At the DFT (r2SCAN) level, Sr2BiVO6 (Cmc21) shows a volume of 16.6 Å³/atom.
According to DFT (r2SCAN), CdInMg6 (P-6m2) has a volume of 21.8 Å³/atom.
According to r²SCAN+rVV10, Hf2In5 (P4/mbm) has a volume of 22.9 Å³/atom.
At the r²SCAN+rVV10 level, CuI4Rb3 (I-43m) (treated as non-magnetic) shows a volume of 39.2 Å³/atom.